formula; space group; system; theory; remark; result
Hf3GeO8; P-1; -; DFT-r2SCAN; -; "ρ_calc 9.23 g/cm³; energy relative to competing phases 75 meV/atom; cohesive energy per atom 7.05 eV atom⁻¹"
B2AsP; Pna21; interstitial H; r2SCAN+rVV10; may include the filling of a band; binding energy of an extra hydrogen atom to the host lattice -2.27 eV
Ag2AlBSe4; I-4; -; r2SCAN+rVV10; -; magnetization M 0.0 μB/atom
BaTe2O7; P212121; element: O; DFT-r2SCAN; -; surface oxygen vacancy formation energy -0.15 eV
Cu2BeTiTe4; P-42m; Ta on Ti's site; the study of a defect in HSE06 (with r2SCAN's lattice and size correction); -; "HSE06 tantalum donor ionization energy 0.62 eV; depth of the deepest CTL from the closest band edge (HSE06 hybrid functional) 0.62 eV"
Ba2RuTaO6; Fm-3m; -; DFT-r2SCAN; -; "max. atomic moment 0.61 μ_B; saturation magnetic polarisation Js 0.09 T; magnitude of the spin polarisation P at the Fermi energy 100 %; energy advantage of parallel spin alignment over the best alternative arrangement 39 meV per magnetic atom"
PbAu2O4; I41/a; -; DFT-r2SCAN; -; enthalpy of formation -0.6 eV atom⁻¹
Mn10AlSi9N20; P1; -; DFT-r2SCAN; -; cell volume per atom 11 Å^3/atom
Tb7BiO12; Pa-3; -; the study of doping limits (r2SCAN, against HSE06's band edges); -; "p-type doping limit above the VBM 0.60 eV; n-type doping limit below the conduction band minimum 1.85 eV"
petzite Ag3AuTe2; -; -; r2SCAN+rVV10; -; magnetization M 0.0 μB/atom
AlZrF7; Cmme; -; DFT-r2SCAN; -; theoretical smallest direct gap 6.34 eV
CuCr2O6(OH)2; P21/c; (011)-oriented surface; r2SCAN+U+rVV10; -; ionization potential 8.5 eV